Simulation summary

## bare Cu(111), surface Cu atom (bonded to 9 Cu, and to 2 C of the adsorbate; 0.1 Å below the adsorbate-free surface's top heavy atom) beside the adsorbed product of the step C5H5* → C5H4* + H* (earlier: Cp is adsorbed alone), coverage 1.14 per nm²
RPBE ΔSCF on r2SCAN+rVV10 geometries results
remark: its lab check passed, but had no case like this; the product may have lower forms
core-level Cu 2p3/2 binding energy (from the Fermi level, calibrated to one measured line): 932.83 eV
core-level Cu 2p3/2 binding-energy shift (relative to the substrate's own line): 0.02 eV

## pristine Cu2O (111) facet, surface Cu atom (bonded to 2 O; 0.6 Å below the adsorbate-free surface's top heavy atom) beside reacted 1,3-dimethylimidazol-2-ylidene (turned into C5H8N2O (with O from the slab, with no bond to the surface)), coverage 0.81 per nm²
PBEsol ΔSCF on r2SCAN+rVV10 geometries results
remark: its lab check passed, but had no case like this; another termination may be more stable; the surface is metastable, as it has a lower form; includes a rearrangement of the slab; its calibration, in a metal, may not carry over; other products may be lower; less sure for a transition metal in a compound
core-level Cu 2p3/2 binding energy (from the vacuum level of the adsorbate-free surface, calibrated to one measured line): 937.57 eV